First-principles data

Compound & Space group & System & Theory & Remark & Result \\
\hline
TiBi2 & #70 & (010) facet, slab thickness = 10.1 Å & mTASK & - & near-Fermi-level density of states (DOS, window half-width ≈ 0.2 eV) 0.542 states/eV per atom \\
ordered Zr0.25Ti0.75V2 & #156 & Cr incorporated on the vanadium sublattice (Cr(V)) (site 1 of 4), 1 of 24 replaced & HSE06 & doubtful: it relaxed to a cell whose proportions differ from the given one's by over 8% & near-Fermi-level density of states (DOS, window half-width ≈ 0.4 eV) 0.977 states/eV per atom \\